Simulation summary

AlB2-type LuB2 in P6/mmm was studied in DFT-r2SCAN, where its bulk resistivity × MFP, basal plane equals 10.29 10⁻¹⁶ Ω m² and its ρ × λ parallel to the c axis equals 12.32 10⁻¹⁶ Ω m².